α-quartz SiO2 (10-10) slab, vicinal silanol coverage 7.6 nm⁻², etch step (*O)SiF3 + H2O(g) → *OH + SiF3(OH)(g) (H2O breaking the last Si-O back bond; once the site has reacted with 2 HF), 1.31 nm² surface cell by transition-state theory on RPBE//r2SCAN+rVV10 (remark: r2SCAN+rVV10 missed its lab check on barriers) => log10 of the rate of crossing the barrier in s⁻¹ (from the gas at 1 Torr, per free site, 25 °C) -17.4, log10 of the rate of crossing the barrier in s⁻¹ (from the gas at 1 Torr, per free site, 250 °C) -9.4, log10 of the rate of crossing the barrier in s⁻¹ (from the gas at 1 Torr, per free site, 600 °C) -5.1, log10 of the rate constant of crossing the barrier in s⁻¹ (from the adsorbed state, 25 °C) -10.7, log10 of the rate constant of crossing the barrier in s⁻¹ (from the adsorbed state, 250 °C) -1.1
F/Ge(110) at a coverage of one F on every top-layer Ge atom, etch step (*Ge)(*GeF)2GeF + H2O(g) → (*Ge)(*GeF)GeF(OH) + *GeHF (H2O breaking the Ge-Ge chain bond), 1.36 nm² surface cell by transition-state theory on HSE06-D3(BJ)//r2SCAN+rVV10 (remark: r2SCAN+rVV10 missed its lab check on barriers) => log10 of the rate of crossing the barrier in s⁻¹ (from the gas at 1 Torr, per free site, 25 °C) -21.0, log10 of the rate of crossing the barrier in s⁻¹ (from the gas at 1 Torr, per free site, 250 °C) -11.3, log10 of the rate of crossing the barrier in s⁻¹ (from the gas at 1 Torr, per free site, 600 °C) -6.0, log10 of the rate constant of crossing the barrier in s⁻¹ (from the adsorbed state, 25 °C) -17.2, log10 of the rate constant of crossing the barrier in s⁻¹ (from the adsorbed state, 250 °C) -4.7, log10 of the rate constant of crossing the barrier in s⁻¹ (from the adsorbed state, 600 °C) 2.1